Calculated properties

Formula & Space group & Theory & Result \\
\hline
MnMg$_{6}$As$_{2}$ & P3 & PBEsol & average volume per atom 20.0 Å³ per atom \\
Ag$_{3}$Nb$_{5}$ & Cmm2 & HSE06 & DOS near E$_{F}$ (about ±0.2 eV) 0.675 states/eV per atom \\